Compound & Symmetry & Case & observed & Functional & E$_{vac}$ − E$_{VBM}$ [eV] \\
\hline
(010)-oriented HfSnO$_4$ surface & P2$_1$/c, No. 14 & 4.8-Å-thick slab & - & DFT-PBE & 7.72 \\
NiAs-type MgTe & P63/mmc & (10-10) surface, 14.7 Å film & - & AM05 & 5.57 \\
Si$_3$N$_4$ & - & (0001) film, t ≈ 7 Å, outermost N atoms replaced with P & - & HSE06@PBE & 6.71 \\
(11$\bar{2}$0)-oriented MgZn$_4$S$_4$Se surface & R3m, No. 160 & 5.9-Å-thick slab & - & DFT-PBE & 6.13 \\
(001)-oriented A-La$_2$O$_3$ surface & - & 6.0-Å-thick slab & - & DFT-PBEsol & 5.63 \\
akimotoite (MgSiO3) & R-3 & (10-11) surface, 7.9 Å film & - & DFT-PBEsol & 5.56 \\
2H-SnS2 & P-3m1 & sheet, 4 layers & SnS2 (P-3m1): ionisation energy = 6.44 eV (single crystal, 300 K, slight surface contamination, possible band bending, XPS) & DFT (LDA) & 6.70 \\
(110)-oriented Sc$_2$GaN$_3$ surface & I4/mmm, No. 139 & 8.8-Å-thick slab & - & DFT-PBEsol & 3.90 \\
PbTiCl$_3$I$_3$ & P3, No. 143 & sheet, thickness 1 layer & - & PBE+D3(BJ) & 6.32 \\
(11$\bar{2}$0)-oriented InGa$_4$Sb$_5$ surface & R3m, No. 160 & 8.9-Å-thick slab & - & PBE+D3(BJ) & 4.45 \\
(010)-oriented GeSi$_5$ surface & Imm2, No. 44 & H-terminated 17.4 Å slab & - & PBE+D2 & 4.55 \\
HfSn$_3$Se$_8$ & P2/m, No. 10 & sheet, thickness 1 layer & - & PBE+D3(BJ) & 5.79 \\